Calculations on an antiparallel bilayer of WS2 on MoS2 in AbA CbC stacking (sites lettered from the bottom, anions in capitals, strained to a common lattice) with HSE06-D3(BJ) on r2SCAN+rVV10 geometries (remark: not checked against measurements) yield an electrostatic potential difference (vacuum above minus vacuum below) of 21.7 mV.